First-principles data

DD-PBE0 on HSE06 geometries gives hafnium-site lanthanum adjacent to hafnium-site lanthanum in monoclinic HfO2 (space group P21/c) (charge -1, spin 1/2, about C1 symmetry, nucleus: La with 7 O at 2.20 to 2.54 Å, part of the defect, 2.54 Å from the atom with the most spin) (remark: this charge is never the stable one) a site spin magnetisation (Voronoi-cell integration) of 0.004 electrons.